Formula, Space group, System, Functional, Result
ScMnGe, I4/mmm, "(001) surface, 13.4 Å film", LDA, work function 3.59 eV
CsAgSnCl6, "P312, No. 149", -, revM11, computed widest gap near the Fermi level 8.625 eV; computed gap between filled and empty levels 8.625 eV